Computed values

We ran vdW-DF3-opt2 on AlAuNb₄C₂ (P6̄m2, no. 187) and found that its average DOS within approximately ±0.2 eV of the Fermi level is 0.381 states/eV per atom.
When A15 PdV₃ is calculated with DFT (PBEsol), the average DOS within approximately ±0.2 eV of the Fermi level is 1.610 states/eV per atom, the VRH shear modulus G is 84.91 GPa, the aggregate Young's modulus Y (VRH) is 225.3 GPa, the c11 is 379.3 GPa, the c12 is 135.0 GPa and the c44 is 66.32 GPa.
We ran WC on Mg₂Ti₃ (R3̄m, no. 166) and found that its average DOS within approximately ±0.2 eV of the Fermi level is 1.305 states/eV per atom, its spin polarization around the Fermi energy is 0.72 % and its maximum site-projected spin moment is 0.740 μ_B.
When Nb₃Te₂ (I4/mmm, no. 139) (biaxially strained by +2% in the (001) plane, cell otherwise fixed) is calculated with rVV10, the average DOS within approximately ±0.2 eV of the Fermi level is 0.589 states/eV per atom and the mean in-plane stress (negative in compression) is 4.628 GPa.